Q: What does PBEsol ΔSCF on r²SCAN+rVV10 geometries give for a C atom (in a molecule with no bond to the surface; bonded to 3 H and C; one of 2 alike) of intact adsorbed iPrOH on hydroxylated alpha-phase Al2O3 (0001) with 15.3 × 10¹⁴ bridging OH groups per cm² (surface coverage 0.73 nm⁻²) (remark: not checked against measurements)?
A: The C 1s chemical shift with respect to C bonded to 3 H and C in isopropyl alcohol vapor, averaged over 2 atoms is -1.09 eV.

Q: What does r²SCAN ΔSCF on r²SCAN+rVV10 geometries give for a C atom (bonded to H and 2 C; C-C 1.38 to 1.42 Å) of intact adsorbed HfCp(NMe2)3 on β-Si3N4 (0001) surface without adsorbates (surface coverage 0.67 nm⁻²) (remark: not checked against measurements; the surface is metastable, as it has a lower form; partly dissociated, with a bond stretched by over 18%; at best metastable, as a reacted form is lower; less sure, as electrons probably drifted into a level that the hole pulls down)?
A: The C 1s XPS chemical shift vs. C bonded to H, 2 C and Hf in the free HfCp(NMe2)3 molecule is 0.47 eV and the screening contribution to the C 1s CLS vs. C bonded to H, 2 C and Hf in gas-phase CpHf(NMe2)3 is -1.18 eV.

Task: estimate the PBEsol ΔSCF on r²SCAN+rVV10 geometries result for a C atom (in C2H7NSi; bonded to 3 H and N; one of 2 alike) of the adsorbed product of the step O-H* + O-SiH(NMe2)2* → (O)2SiH(NMe2)* + HNMe2 (earlier: SiH(NMe2)3 binds at O-H and loses NMe2 as HNMe2) on a-InGaZnO4 (6.9 OH/nm²) (surface coverage 0.86 nm⁻²) (remark: not checked against measurements; one small patch, and a learned potential made the glass; the surface is metastable, as it has a lower form; the product may have lower forms).
Answer: EB(C 1s) − EB(C 1s, C bonded to 3 H and N in gas-phase SiH(NMe2)3) -0.74 eV

Q: What does r²SCAN ΔSCF on r²SCAN+rVV10 geometries give for a C atom (in C6H14N; bonded to 3 H and C; one of 4 alike) of the adsorbed product of the step SiH3(NiPr2) → SiH3* + NiPr2* on clean (0001) surface of cobalt (surface coverage 1.19 nm⁻²) (remark: not checked against measurements; the product may have lower forms)?
A: The C 1s binding energy shift with respect to C bound to 3 H and another C in gaseous SiH3(NiPr2) (adsorbate-free surface's work function added) is -0.84 eV, the initial-state term of ΔEB(C 1s) relative to C bonded to 3 H and C in gaseous SiH3(NiPr2) (adsorbate-free work function φ added to the surface EB) is 1.15 eV and the screening contribution to the C 1s binding energy shift with respect to C bound to 3 H and C in gaseous SiH3(NiPr2) (adsorbate-free surface work function added) is -1.99 eV.

Task: estimate the HSE06 ΔSCF on r²SCAN+rVV10 geometries result for a C atom (in a molecule with no bond to the surface; bonded to 3 F and C; one of 2 alike) of intact adsorbed hexafluoroacetylacetone (enol) on amorphous SiO2 with 4.1 OH per nm² (coverage 0.69 per nm²) (remark: not checked against measurements; one small patch, and a learned potential made the glass; the surface is metastable, as it has a lower form).
Answer: C 1s chemical shift relative to C bonded to 3 F and C in gas-phase Hhfac, mean of 2 such atoms -0.56 eV

Task: estimate the RPBE ΔSCF on r²SCAN+rVV10 geometries result for a C atom (in a molecule with no bond to the surface; bonded to 3 H and O) of intact adsorbed SiMe3(OMe) on Ru(0001), with a quarter layer of O in hcp hollows (2×2) (coverage 0.99 per nm²) (remark: not checked against measurements).
Answer: core-level C 1s binding-energy shift (relative to C bonded to 3 H and O in gaseous SiMe3(OMe), after adding the adsorbate-free surface's work function) -0.92 eV

Q: What does PBEsol ΔSCF on HSE06 geometries give for a C atom (bonded to 4 Si at 1.85 to 1.94 Å; 2.9 Å from the defect's centre; 0.7 Å into the 4H-SiC from the interface) at an O vacancy (charge 0; 2.2 Å into the amorphous SiO2 from the interface) in a stack of 4H-SiC(11-20)/SiO2 interface structure (remark: atoms' shifts narrowly missed their lab check; one small model of the interface)?
A: The C 1s XPS peak shift toward higher binding energy relative to the mean line inside defect-free 4H-SiC is 0.14 eV, the C 1s initial-state shift with respect to the average binding energy in the interior of the 4H-SiC without the defect is -0.02 eV and the core-hole relaxation contribution to the C 1s chemical shift vs. the defect-free 4H-SiC interior average is 0.16 eV.

Task: estimate the PBEsol ΔSCF on r²SCAN+rVV10 geometries result for a C atom (in C7H5CoO2; bonded to O and Co) of reacted CoCp(CO)2 (turned into C7H7CoNO2 (with NH2 from the slab, on Hf)) on aminated monoclinic HfO2(001), with 3.8 bridging NH2 and 3.8 bridging OH per nm² (coverage 0.95 per nm²) (remark: not checked against measurements; the surface is metastable, as it has a lower form; other products may be lower; less sure, as electrons probably drifted into a level that the hole pulls down).
Answer: core-level C 1s binding-energy shift (relative to C bonded to O and Co in gaseous CoCp(CO)2) -2.26 eV

Q: What does HSE06 ΔSCF on r²SCAN+rVV10 geometries give for a C atom (in C8H24N4Ta; bonded to 3 H and N; C-N 1.46 Å; one of 2 alike) of reacted Ta(NMe2)5 (split into C8H24N4Ta (on Al and N) and C2H6N (on Al)) on pristine AlN (10-10) facet (surface coverage 0.59 nm⁻²) (remark: not checked against measurements; other products may be lower)?
A: The ΔEB(C 1s) relative to C bonded to 3 H and N in the free Ta(NMe2)5 molecule is 1.48 eV.

Task: estimate the PBEsol ΔSCF on r²SCAN+rVV10 geometries result for a C atom (in C12H9Co2O6; bonded to 4 C) of reacted dicobalt hexacarbonyl tert-butylacetylene (split into C12H9Co2O6 (on Pt) and H (on Pt)) on clean (111) surface of platinum (surface coverage 0.94 nm⁻²) (remark: not checked against measurements; other products may be lower).
Answer: core-level C 1s binding-energy shift (relative to C bonded to 4 C in gaseous CCTBA, after adding the adsorbate-free surface's work function) -1.05 eV

Q: What does r²SCAN ΔSCF on r²SCAN+rVV10 geometries give for a C atom (bonded to 3 H and C; one of 4 alike) of intact adsorbed (di-sec-butylamino)silane on clean (111) surface of copper (surface coverage 1.14 nm⁻²) (remark: not checked against measurements; the hole is probably overscreened in this small cell)?
A: The core-level C 1s binding-energy shift (relative to C bonded to 3 H and C in gaseous SiH3(NsBu2), a mean over 4 such atoms, after adding the adsorbate-free surface's work function) is -0.34 eV and the final-state (screening) part of the C 1s shift (relative to C bonded to 3 H and C in gaseous SiH3(NsBu2), a mean over 4 such atoms, after adding the adsorbate-free surface's work function) is -1.46 eV.

Q: What does r²SCAN ΔSCF on r²SCAN+rVV10 geometries give for a C atom (bonded to 3 H and N; 5.4 Å above the adsorbate-free surface's top heavy atom; one of 4 alike) of intact adsorbed HfCp(NMe2)3 on hydroxylated anatase TiO2(001), with 4.7 terminal OH per nm² (coverage 0.78 per nm²) (remark: not checked against measurements; the real surface's full reconstruction is left out; at best metastable, as a reacted form is lower)?
A: The C 1s CLS (reference: C bonded to 3 H and 1 N in CpHf(NMe2)3 gas) is 0.49 eV, the C 1s core-electron binding-energy shift excluding final-state screening, relative to C coordinated by 3 H and N in gas-phase HfCp(NMe₂)₃ is 1.28 eV and the final-state contribution to the C 1s core-level shift relative to C bonded to 3 H and N in gas-phase HfCp(NMe2)3 is -0.79 eV.

Q: What does RPBE ΔSCF on r²SCAN+rVV10 geometries give for a C atom (bonded to H, 2 C and Ru, and to Ni of the surface) of intact adsorbed Ru(EtCp)2 on bare NiSi(010), in the setting Pnma, whose b is the shortest axis (coverage 0.44 per nm²) (remark: not checked against measurements; the thin slab distorts; the surface is metastable, as it has a lower form; partly dissociated, with a bond stretched by over 18%)?
A: The EB(C 1s) + Φ(adsorbate-free surface) − EB(C 1s of C bonded to H, 2 C and Ru in gaseous Ru(EtCp)2, heavy neighbors at 1.43, 1.43 and 2.18 Å) is -0.66 eV.

Task: estimate the r²SCAN ΔSCF on r²SCAN+rVV10 geometries result for a C atom (in C4H10AlO; bonded to H, O and 2 C) of the adsorbed product of the step AlMe2(OiPr) → AlMe(OiPr)* + Me* on Ge(100)-p(2×2) (clean, buckled dimers) (surface coverage 0.78 nm⁻²) (remark: not checked against measurements; the product may have lower forms; less sure, as electrons probably drifted into a level that the hole pulls down).
Answer: chemical shift of the C 1s binding energy against C with H, O and 2 C neighbours in a free dimethylaluminium isopropoxide (DMAI) molecule -0.15 eV and screening (final-state) part of the C 1s binding-energy shift vs. C bonded to H, O and 2 C in gas-phase dimethylaluminum isopropoxide -1.75 eV

Task: estimate the r²SCAN ΔSCF on r²SCAN+rVV10 geometries result for a C atom (bonded to 3 H and C; one of 6 alike) of intact adsorbed SiH2(NHtBu)2 on bare monoclinic ZrO2(-111) (coverage 0.75 per nm²) (remark: not checked against measurements).
Answer: core-level C 1s binding-energy shift (relative to C bonded to 3 H and C in gaseous SiH2(NHtBu)2) -0.35 eV, initial-state part of the C 1s shift (relative to C bonded to 3 H and C in gaseous SiH2(NHtBu)2) 0.66 eV and final-state (screening) part of the C 1s shift (relative to C bonded to 3 H and C in gaseous SiH2(NHtBu)2) -1.01 eV

Q: What does HSE06 ΔSCF on r²SCAN+rVV10 geometries give for a C atom (in C2H6N; bonded to 3 H and N; one of 2 alike) of the adsorbed product of the step Hf(NMe2)4 → Hf(NMe2)3* + NMe2* on pristine GaN (10-10) facet (surface coverage 1.01 nm⁻²) (remark: not checked against measurements; the product may have lower forms)?
A: The C 1s core-level shift (CLS) vs. C bonded to 3 H and N in gas-phase TDMAH, averaged over 8 such atoms is -0.63 eV.